First-principles data

Within SevenNet-l3i5 (machine-learned potential), the (100) surface of HfCoSi3 (Cmmm) (3.8 Å film) is found to have a surface energy of 1.66 J/m².
Within r2SCAN, a neutral vacant indium site (Va(In)) in MgZr₉In₂ (P4/mmm) (24-atom supercell) is found to have a mean outward shift of the defect site's first shell of neighbours of -0.020 Å and a largest shift of a host atom of 0.037 Å.